DFT results

formula & space group & theory & remark & result \\
\hline
Ni$_{12}$Co$_{8}$Fe$_{3}$B$_{6}$(111) slab & Fm-3m, no. 225 & r2SCAN meta-GGA & on the Co side of (111), O next to Fe, H to Co and Fe & E$_{a}$(H$_{2}$O(g) dissociative adsorption, r2SCAN) 0.13 eV; r2SCAN activation energy for dissociation of adsorbed H$_{2}$O 0.94 eV; r2SCAN saddle-point energy for H$_{2}$O dissociation 0.13 eV \\
BaCN$_{2}$ & R3c, no. 161 & HSE06 hybrid DFT & - & calculated direct band gap 3.98 eV; calculated electronic band gap E$_{g}$ with SOC included 3.83 eV \\
Nb$_{3}$TiS$_{6}$(0001) slab & P6$_{3}$22, no. 182 & r2SCAN+rVV10 & - & vacuum work function 3.22 eV \\
Zn$_{3}$Mg$_{2}$CuLi$_{4}$Rb$_{5}$TeS$_{9}$ & P1, no. 1 & r2SCAN+rVV10 & - & ΔE$_{f}$ -1.31 eV per atom \\
Al$_{5}$AgTe$_{8}$ & P-42m, no. 111 & HSE06 with spin-orbit coupling where it matters, averaged at 300 K, over all directions & - & HSE06 mean hole effective mass m$_{h}$* 0.86 m_0 \\
BeCuTh & P6$_{3}$/mmc, no. 194 & r2SCAN meta-GGA & - & volume per atom 18.6 Å³ per atom \\
rhombohedral ErOF(0001) slab & - & r2SCAN meta-GGA & 4f levels left out & valence band maximum below the vacuum level 6.84 eV \\
Al$_{2}$Tb$_{2}$Si$_{3}$ & R-3m, no. 166 & r2SCAN meta-GGA & 4f moments left out & net magnetic moment μ 0.00 μB per atom \\